Computed values

## CaCu$_3$Rh$_4$O$_{12}$ (space group Im-3, no. 204)
DFT (r2SCAN) results
slope of ln(magnetic moment) vs. ln(volume): 7.25
bulk modulus −V(∂P/∂V): 230 GPa